Simulation summary

Crystal	Symmetry	System	Theory	Remark	Result
Sc2CrAuC	#123	4 GPa	PBEsol	-	electronic density of states near the Fermi level (within about 0.2 eV) 0.639 states/eV per atom; degree of spin polarisation around EF -2.25 %
Zr4P2Se3S	#6	uniaxial [100] strain of -2.25%	r2SCAN	doubtful	electronic density of states near the Fermi level (within about 0.2 eV) 0.327 states/eV per atom
SrPb2Bi	#123	+0.8% biaxial strain parallel to (110)	r2SCAN	doubtful	electronic density of states near the Fermi level (within about 0.2 eV) 0.567 states/eV per atom
AgZn2	P-3m1	-	LDA	-	electronic density of states near the Fermi level (within about 0.2 eV) 0.253 states/eV per atom; Fermi velocity averaged over the Fermi surface 12.21 10⁵ m/s
Sb3Te2	#166	-	r2SCAN+SOC	-	electronic density of states near the Fermi level (within about 0.2 eV) 0.540 states/eV per atom
Ca2O2Cl3	#12	-	PBEsol	-	electronic density of states near the Fermi level (within about 0.2 eV) 0.610 states/eV per atom; G_VRH 9.38 GPa; E_Hill 23.89 GPa; νH 0.274; longitudinal sound speed in the polycrystalline material 3.550 km/s; transverse acoustic velocity vT in polycrystalline form 1.980 km/s
LuRu2B2	#139	-	OFR2	-	electronic density of states near the Fermi level (within about 0.2 eV) 0.415 states/eV per atom
Mo2W3C5	Amm2	-	r2SCAN	-	electronic density of states near the Fermi level (within about 0.2 eV) 0.164 states/eV per atom
L10 NbIr	-	-0.8% biaxial strain parallel to (110)	vdW-DF-cx	-	electronic density of states near the Fermi level (within about 0.2 eV) 0.796 states/eV per atom; Fermi velocity averaged over the Fermi surface 6.235 10⁵ m/s; E_strained − E_unstrained 2.300 meV/atom; average in-plane normal stress (+ tensile, − compressive) -2.642 GPa
Co2NiAl3	#12	-1.5% biaxial strain parallel to (001)	BEEF-vdW	-	electronic density of states near the Fermi level (within about 0.2 eV) 0.448 states/eV per atom; E_strained − E_unstrained 4.357 meV/atom; average in-plane normal stress (+ tensile, − compressive) -3.799 GPa
TiNbNi2Zn2	#164	uniaxial [1-100] strain of -2%	optB88-vdW	-	electronic density of states near the Fermi level (within about 0.2 eV) 0.458 states/eV per atom
TiTa2Ru5Al2	#123	-	LDA	-	electronic density of states near the Fermi level (within about 0.2 eV) 0.380 states/eV per atom